- one B-for-Si substitution 0.5 Å deep in tetragonal WSi2(112) with Si termination: BEEF-vdW on rescaled rev-vdW-DF2 geometries (remark: the same calculation in rev-vdW-DF2 missed its lab check on pure metals) substitution energy E_sub with BH3 gas minus 3/2 H2 as the B reservoir and solid Si as the Si reservoir -0.16 eV, segregation energy relative to the equivalent site 4.4 Å below the surface (negative if this site is favored) -0.95 eV